DFT results

r²SCAN gives a lead atom occupying an indium lattice site (site 2 of 3) in In6Cu6La (space group C2/m, #12) (substitution level 1/12) a lattice constant a of 10.76 Å, a lattice constant b of 9.314 Å, a lattice constant c of 5.495 Å, a mean distance from the doped site to its 14 nearest neighbours of 3.118 Å and a change in volume per atom of 1.291 %.